CrO(OH) in R3m / HSE / computed E_g 4.85 eV; vs experiment: CrO(OH) (phase not stated): optical gap = 3.0 eV (n-type inner layer of passive film on Cr, pH 8.5 buffer, photocurrent spectroscopy)
disilver selenide in P6222, hexagonal / r²SCAN / theoretical density 8.57 g/cm3 / energy relative to competing phases 100 meV/atom / atomisation energy per atom 2.79 eV atom⁻¹ / density of states at the Fermi level 0.18 per eV per atom; vs experiment: Ag2Se (P212121): cohesive energy = 2.91 eV per atom (heats of formation); Ag2Se (α, orthorhombic, P212121): density = 8.25 g/cm³ (pycnometric)
YPtGa2 in P63/mmc / r²SCAN / cell volume per atom 18.9 Å3/atom
Rb2NaAsBr6 in Fm-3m, cubic / DD-RSH-CAM with spin-orbit coupling / computed E_g 4.27 eV
Gd4Cu5Zn3 in Pm, monoclinic / GGA-PBE / elastic shear modulus 22.2 GPa / E-modulus 60 GPa
KTaSe3 in P21, monoclinic / r²SCAN / theoretical density 5.32 g/cm3 / energy relative to competing phases -18 meV/atom / atomisation energy per atom 4.39 eV atom⁻¹
cubic perovskite PbVO3 / r²SCAN / theoretical density 8.74 g/cm3 / atomisation energy per atom 5.29 eV atom⁻¹ / density of states at the Fermi level 0.296 per eV per atom
barium metatantalate in Pbam, orthorhombic / HSE / computed minimum direct energy gap 5.08 eV; vs experiment: BaTa2O6 (tetragonal, P4/mbm): band gap = 3.8 eV
K2CdGe5S12 in P1, triclinic / r2SCAN+rVV10 / theoretical density 3.20 g/cm3 / atomisation energy per atom 3.69 eV atom⁻¹
SrMg in Pm-3m, cubic / GGA-PBE / heat of formation -0.06 eV atom⁻¹
WRe in Pm-3m, cubic / r²SCAN / compression modulus 354 GPa
HfTaMn4 in F-43m / r²SCAN / theoretical density 11.15 g/cm3 / energy relative to competing phases 53 meV/atom / atomisation energy per atom 4.63 eV atom⁻¹ / density of states at the Fermi level 0.84 per eV per atom